Simulation summary

crystal & symmetry & system & functional & remark & isotropic ⁹¹Zr HFCC [MHz] \\
\hline
monoclinic ZrO2 & P21/c & Cl on O's site next to interstitial H, charge -1, spin 1/2, on the O site with 3 Zr at a mean 2.09 Å, about C1 symmetry, nucleus: Zr with 6 O at 2.12 to 2.30 Å and 1 Cl at 2.47 Å, with the most spin & DD-PBE0 on HSE06 geometries & hardly checked against measurements for such a metal; much of the isotropic part may be the PAW potential's error; the isotropic part is numerically unsure by about 3 MHz; the orbital term is left out, and may be large; the isotropic part lacks core polarization & 81.4 \\
HfZrO$_4$ & Pc, no. 7 & La-Si pair (La$_{\mathrm{Zr}}$–Si$_{\mathrm{Hf}}$), polar orthorhombic phase, Hf and Zr in alternate (001) planes, charge 0, spin 1/2, about C1 symmetry, nucleus: Zr with 7 O at 2.03 to 2.41 Å, 2.05 Å from the atom with the most spin & r²SCAN on HSE06 geometries & a lower, rearranged state exists; the isotropic part is numerically unsure by about 3 MHz; the isotropic part lacks core polarization; in a test radical the isotropic part was over 25% off the all-electron value & 8.08 \\